Calculated properties

According to RPA@r2SCAN, NiPt3Al [Cm] has an enthalpy of mixing ΔH_mix from the I4/m end members Ni4Al and Pt4Al of -77.72 meV atom⁻¹.